DFT results

With PBEsol, we obtain for K2NiF4-type strontium orthostannate [I4/mmm, #139] a volume of 14.8 Å³/atom.
Calculations on PdCs₂S₂ [Immm, #71] with PBEsol yield an enthalpy of formation of -0.95 eV/atom.
With HSE06, we obtain for a F_O center (4-fold site) in MoNa₄N₂O₂ [P-1, #2] (sublattice concentration 1/8) a ΔE_sub of 0.21 eV.
Calculations on Sc substituting for Al (3-fold site) in Ga2Al2N3P [R3m] (1 in 8) with PBEsol yield a density of states N(E) averaged over approximately EF ± 0.4 eV of 0.114 states/eV per atom.